Calculated properties

alpha-N₄Si₃ (space group P31c, #159), interstitial tantalum atom by DFT-r2SCAN (remark: the spin is unsure; a lower state may be missing) -> unpaired electrons (charge +4) 1, unpaired electrons (charge +3) 2, unpaired electrons (charge +2) 1, unpaired electrons (charge +1) 0.0, unpaired electrons (charge -1) 0.0, unpaired electrons (charge -2) 1
t-O₂Zr, interstitial chromium atom by DFT-r2SCAN (remark: a lower state may be missing) -> unpaired electrons (charge 0) 0.0
ferroelectric LiNbO₃ (space group R3c, #161), aluminum atom occupying a lithium lattice site by DFT-r2SCAN -> unpaired electrons (charge +2) 0.0, unpaired electrons (charge +1) 1
2H-MoTe₂ (space group P6₃/mmc, #194), interstitial carbon atom by r2SCAN+rVV10 (remark: the spin is unsure; a lower state may be missing) -> unpaired electrons (charge +2) 0.0, unpaired electrons (charge +1) 1, unpaired electrons (charge 0) 0.0, local moment on the C atom (charge +1, in its PAW sphere) 0.05 μB
cubic AlAs, interstitial copper atom by DFT-r2SCAN (remark: a lower state may be missing; the spin is unsure) -> unpaired electrons (charge +1) 0.0, unpaired electrons (charge 0) 1, unpaired electrons (charge -1) 0.0, local moment on the Cu atom (charge 0, in its PAW sphere) 0.14 μB
zinc-blende InP (space group F-43m, #216), arsenic atom occupying an indium lattice site by r2SCAN+rVV10 -> unpaired electrons (charge +2) 0.0, unpaired electrons (charge +1) 1, unpaired electrons (charge 0) 0.0, local moment on the As atom (charge +1, in its PAW sphere) 0.08 μB
sinoite (N₂OSi₂), interstitial arsenic atom by DFT-r2SCAN (remark: the spin is unsure; a lower state may be missing) -> unpaired electrons (charge +3) 0.0, unpaired electrons (charge +2) 1, unpaired electrons (charge +1) 0.0, unpaired electrons (charge 0) 1, unpaired electrons (charge -1) 0.0, unpaired electrons (charge -3) 0.0
hexagonal La₂O₃, interstitial nitrogen atom by DFT-r2SCAN (remark: the spin is unsure; a lower state may be missing; the guest may have taken a host atom's site) -> unpaired electrons (charge -3) 0.0
rhombohedral BaTiO3 (space group R3m), interstitial Ar by DFT-r2SCAN (remark: the spin is unsure; a lower state may be missing) -> unpaired electrons (charge +4) 0.0
quartz-type GeO₂, titanium atom occupying a germanium lattice site by DFT-r2SCAN -> unpaired electrons (charge +3) 1, unpaired electrons (charge +2) 0.0, unpaired electrons (charge +1) 1, unpaired electrons (charge 0) 0.0
monoclinic HfO₂, carbon atom occupying an oxygen lattice site, 4e site, 3 Hf + 1 O neighbors, mean distance 2.19 Å by DFT-r2SCAN (remark: the spin is unsure) -> unpaired electrons (charge +4) 0.0, unpaired electrons (charge +3) 1, unpaired electrons (charge +2) 0.0, unpaired electrons (charge +1) 1, unpaired electrons (charge 0) 2, unpaired electrons (charge -1) 1
α-quartz SiO2 (space group P3221), C on Si's site by DFT-r2SCAN -> unpaired electrons (charge +1) 1, unpaired electrons (charge 0) 0.0, unpaired electrons (charge -2) 0.0